Crystal & Case & Theory & Remark & Quadrupole coupling C_Q of ⁷¹Ga [MHz] & Field-gradient asymmetry η \\
\hline
amorphous In-Ga oxide (In:Ga = 1:5) & Ga atom (bonded to 4 O; 2.14 Å from the defect) at an O vacancy with two H 3.9 and 4.1 Å away (charge 0; as two H on metals; the missing O was bonded to 3 Ga; the metals nearest to the vacant site are Ga at 2.1 Å, Ga at 2.1 Å, Ga at 2.8 Å, Ga at 2.9 Å and Ga at 2.9 Å) & r2SCAN meta-GGA & such values missed their lab check; a learned potential made the glass; includes a lasting rearrangement of the glass & -19.1 & 0.61 \\